When AlSiP3 [Pnma] is calculated with r²SCAN, the calculated smallest direct gap is 1.526 eV.

When thallium(I) hexafluoroantimonate (TlSbF6) [C2/m] is calculated with LDA, the calculated smallest direct gap is 4.238 eV.

When ScMoO2 (11-20) [R-3m] (6.0 Å thin film) is calculated with HSE06, the calculated smallest direct gap is 0.659 eV.

When SrScCuSeTe2 (110) [Cmcm] (11.9 Å thin film) is calculated with rev-vdW-DF2, the calculated smallest direct gap is 0.875 eV.

We ran HSEsol+SOC on a two-dimensional crystal of Sr2TeBr2 [R-3m] (1L nanosheet) and found that its calculated smallest direct gap is 3.906 eV.

When Rb2CaCl2I2 (100) [I4/mmm] (8.0 Å thin film) is calculated with HSEsol, the calculated smallest direct gap is 4.413 eV.

When a two-dimensional crystal of PdSnSe4 [P2/m] (2L) is calculated with HSE06+D3(BJ), the calculated smallest direct gap is 1.176 eV.

We ran HSE06 on Rb2CuAuCl6 [I4/mmm] and found that its calculated smallest direct gap is 1.405 eV.